DFT results

hafnium oxide [Pca2_1, no. 29], Ti on the Hf site adjacent to a H interstitial defect, charge 0, spin 1/2, about C1 symmetry, nucleus: Ti with 7 O at 2.08 to 2.34 Å and 1 H at 2.30 Å, part of the defect and with the most spin by hybrid DFT (HSE06) (remark: transition-metal guests' couplings missed their lab check; much of the isotropic part may be the PAW potential's error; the electron may be partly the host's own; the orbital term is left out, and may be large) => principal value of A(⁴⁷Ti) with the smallest magnitude 18.4 MHz, ⁴⁷Ti principal hyperfine coupling constant (intermediate in magnitude) 37.2 MHz, principal titanium-47 hyperfine parameter of greatest magnitude 80.1 MHz, core-polarization contribution to the ⁴⁷Ti isotropic hyperfine coupling 62.0 MHz
rutile titanium dioxide [P4_2/mnm, no. 136], Cr on the Ti site, charge -1, spin 3/2, about D2h symmetry, nucleus: Ti with 6 O at 1.93 to 2.02 Å, 3.54 Å from the atom with the most spin, mean of 4 alike by hybrid DFT (HSE06) (remark: hardly checked against measurements for such a metal) => principal value of A(⁴⁷Ti) with the smallest magnitude -0.24 MHz, ⁴⁷Ti principal hyperfine coupling constant (intermediate in magnitude) -0.34 MHz, principal titanium-47 hyperfine parameter of greatest magnitude -0.73 MHz, core-polarization contribution to the ⁴⁷Ti isotropic hyperfine coupling 0.17 MHz
monoclinic zirconia [P2_1/c, no. 14], Hf on the Zr site adjacent to Ti on the Zr site, charge -2, spin 1, about C1 symmetry, nucleus: Ti with 7 O at 2.15 to 2.34 Å, part of the defect and with the most spin by hybrid DFT (HSE06) (remark: transition-metal guests' couplings missed their lab check; much of the isotropic part may be the PAW potential's error; the orbital term is left out, and may be large) => principal value of A(⁴⁷Ti) with the smallest magnitude 34.0 MHz, ⁴⁷Ti principal hyperfine coupling constant (intermediate in magnitude) 40.3 MHz, principal titanium-47 hyperfine parameter of greatest magnitude 45.0 MHz, core-polarization contribution to the ⁴⁷Ti isotropic hyperfine coupling 49.0 MHz
cubic Y2O3 [Ia-3], Ti on Y's site, charge +2, spin 1/2, on the Y site with 6 O at a mean 2.28 Å, about C1 symmetry, nucleus: Ti with 5 O at 1.85 to 2.13 Å, part of the defect, 2.93 Å from the atom with the most spin by hybrid DFT (HSE06) (remark: transition-metal guests' couplings missed their lab check) => principal value of A(⁴⁷Ti) with the smallest magnitude 1.27 MHz, ⁴⁷Ti principal hyperfine coupling constant (intermediate in magnitude) 1.37 MHz, principal titanium-47 hyperfine parameter of greatest magnitude 1.88 MHz, core-polarization contribution to the ⁴⁷Ti isotropic hyperfine coupling -0.76 MHz
tetragonal SrTiO3 [I4/mcm], W on Ti's site, charge +1, spin 1/2, about C1 symmetry, nucleus: Ti with 6 O at 1.88 to 2.02 Å, 3.92 Å from the atom with the most spin by hybrid DFT (HSE06) (remark: hardly checked against measurements for such a metal; much of the isotropic part may be the PAW potential's error; some of the distortion may be the host's own; the orbital term is left out, and may be large) => principal value of A(⁴⁷Ti) with the smallest magnitude 2.87 MHz, ⁴⁷Ti principal hyperfine coupling constant (intermediate in magnitude) 3.05 MHz, principal titanium-47 hyperfine parameter of greatest magnitude 7.17 MHz, core-polarization contribution to the ⁴⁷Ti isotropic hyperfine coupling 5.02 MHz